Computed values

r2SCAN meta-GGA predicts that the (001) face of CoNi2 [Immm] has a work function Φ of 4.5 eV. r2SCAN meta-GGA predicts that the (10-14) face of Mo4Ru [R-3m] has a work function Φ of 3.7 eV. r2SCAN meta-GGA predicts that the (0001) surface of NaHgIn [P-6m2] has a work function Φ of 2.7 eV. r²SCAN+rVV10 gives the (010) face of Sc3Sb2Se [Immm] a work function Φ of 3.6 eV. r²SCAN+rVV10 predicts that the (310) surface of Ag5Te4 [I4/m] has a work function Φ of 5.0 eV. r2SCAN meta-GGA gives the (221) face of A15 Nb3Bi a work function Φ of 3.8 eV. r2SCAN meta-GGA predicts that the (100) face of Ti6Rh7Al16 [Fm-3m] has a work function Φ of 4.2 eV. r2SCAN meta-GGA gives the (01-12) face of Ag6MoCl12 [R-3] a work function Φ of 6.5 eV. r2SCAN meta-GGA predicts that the (131) face of MnFeB3 [Cmcm] has a work function Φ of 4.9 eV. r2SCAN meta-GGA gives the (30-31) face of LaAg2Zn3 [P6/mmm] a work function Φ of 3.5 eV. r2SCAN meta-GGA gives the (010) face of Tc2Fe3Al3 [Immm] a work function Φ of 4.6 eV. r2SCAN meta-GGA predicts that the (013) surface of Mn3Fe [Pmmm] has a work function Φ of 4.1 eV.